compound; space group; theory; cell volume per atom [Å³/atom]
Sc3LaO6; R3; MACE-MPA-0 (machine-learned potential); 13.0
ordered Sn0.1Ge0.9; Imm2; DFT (PBEsol); 24.0